Simulation summary

Compound  Space group  Theory  Volume [Å³/atom]
Rh3AuZn4  Pmmm  DFT-r2SCAN  13.8
CaAg$_2$SiS$_4$  I222, No. 23  DFT-r2SCAN  21.2
Rb2K2O(NO2)2  Immm  DFT-r2SCAN  20.6
In$_3$Sn$_2$GeTe$_6$  C2/m, No. 12  r²SCAN+rVV10  29.7
Nb$_2$VIr$_9$  P4/mmm, No. 123  DFT-r2SCAN  14.5
MgNb2Ru5B2  P4/mbm  DFT-r2SCAN  13.0
HfNb  P4/nmm  DFT-r2SCAN  20.1
MgRuCuGa  Pmmm, No. 47  DFT-r2SCAN  13.8
Zr2C  P42/mnm  DFT-r2SCAN  17.2
PdZn$_2$Al  P4/mmm, No. 123  DFT-r2SCAN  14.1
Th$_3$B$_2$N$_3$  Cmmm, No. 65  DFT-r2SCAN  14.5
Y$_5$Ir$_2$Sn  I4/mcm, No. 140  DFT-r2SCAN  25.6